First-principles data

When the surface step CH3C(CH2)C(CH2)(CH3)O* + O* → CH3C(CH2)(O)C(CH2)CH2* + OH* on the (10-11) face of ruthenium is calculated with RPBE//rev-vdW-DF2, the E_TS − E_IS, with the reactants adsorbed separately as the initial state is 1.63 eV.
When the reaction MoH2Cp2* + H* → MoH2(Cp)* + CpH* on Mo(110) precovered with 4.6 H per nm² (periodic surface cell of 1.75 square nanometres) is calculated with rev-vdW-DF2 (remark: this method missed its lab check on clean surfaces' barriers; the barrier may be too low, as DFT didn't follow the whole path; DFT didn't follow the whole path), the E_TS − E_IS, with the reactants adsorbed separately as the initial state is 1.16 eV.
When the reaction Rh(EtCp)(CO)2* + O* → Rh(EtCp)(CO)* + CO2* on Rh(111) is calculated with optB88-vdW//rev-vdW-DF2 (remark: the same calculation in rev-vdW-DF2 missed its lab check), the E_TS − E_IS, with the reactants adsorbed separately as the initial state is 1.30 eV.
We ran optB88-vdW//rev-vdW-DF2 on cyclo[C(CHCH2)CHCHCHCH]_ad + O_ad → cyclo[C(CHCH)CHCHCHCH]_ad + OH_ad on the (211) surface of Ir (remark: the same calculation in rev-vdW-DF2 missed its lab check) and found that its E_TS − E_IS, with the reactants adsorbed separately as the initial state is 1.67 eV.